First-principles data

* 3C-SiC, antisite Si on the C sublattice, 3C polytype, charge +1, spin 1/2, about Cs symmetry, nucleus: Si with 3 C at 1.85 Å and 1 Si at 2.24 Å, 2.24 Å from the atom with the most spin: DD-PBE0 on HSE06 geometries (remark: the isotropic part lacks core polarization) ²⁹Si isotropic hyperfine coupling constant -3.11 MHz, anisotropic HF interaction constant b for ²⁹Si (defined by A∥ = a + 2b) -22.5 MHz
* diamond cubic Si, substitutional Pt next to substitutional Te, charge +1, spin 1/2, about Cs symmetry, nucleus: Si with 4 Si at 2.35 to 2.36 Å, 5.88 Å from the atom with the most spin, mean of 2 alike: r²SCAN on HSE06 geometries (remark: the isotropic part lacks core polarization) ²⁹Si isotropic hyperfine coupling constant -27.1 MHz, anisotropic HF interaction constant b for ²⁹Si (defined by A∥ = a + 2b) -4.20 MHz
* beta-Si3N4, Re at the Si position, charge +2, spin 1/2, about Cs symmetry, nucleus: Si with 4 N at 1.71 to 1.79 Å, 3.17 Å from the atom with the most spin: DD-PBE0 on HSE06 geometries (remark: the isotropic part lacks core polarization) ²⁹Si isotropic hyperfine coupling constant -14.6 MHz, anisotropic HF interaction constant b for ²⁹Si (defined by A∥ = a + 2b) -2.00 MHz
* zircon-type HfSiO4, antisite Si on the Hf sublattice next to Y at the Hf position, charge -2, spin 1/2, about C1 symmetry, nucleus: Si with 3 O at 1.70 to 1.75 Å, part of the defect and with the most spin: HSE06 (remark: the isotropic part lacks core polarization) ²⁹Si isotropic hyperfine coupling constant -2459 MHz, anisotropic HF interaction constant b for ²⁹Si (defined by A∥ = a + 2b) -53.2 MHz
* alpha-quartz SiO2 (space group P3221), Hf on Si's site next to interstitial O, charge +2, spin 1, about C1 symmetry, nucleus: Si with 4 O at 1.56 to 1.90 Å, 2.73 Å from the atom with the most spin: DD-PBE0 on HSE06 geometries (remark: the isotropic part lacks core polarization) ²⁹Si isotropic hyperfine coupling constant -10.7 MHz, anisotropic HF interaction constant b for ²⁹Si (defined by A∥ = a + 2b) -2.77 MHz
* Si2N2O (space group Cmc21), C on N's site next to P on Si's site, charge +1, spin 1/2, about C1 symmetry, nucleus: Si with 1 O at 1.62 Å, 2 N at 1.71 to 1.72 Å and 1 C at 1.83 Å, 1.83 Å from the atom with the most spin, mean of 2 alike: r²SCAN on HSE06 geometries (remark: the isotropic part lacks core polarization) ²⁹Si isotropic hyperfine coupling constant 34.4 MHz, anisotropic HF interaction constant b for ²⁹Si (defined by A∥ = a + 2b) 0.97 MHz